First-principles data

With r²SCAN (on a learned potential's structures, which DFT didn't relax again where its forces were small, with any size correction from that potential's own relaxations), we obtain for LiAgO in I4/mmm (ion: Ag, by: vacancy, directions: 3) a migration barrier Em for 3D Ag diffusion by the vacancy mechanism of 0.59 eV.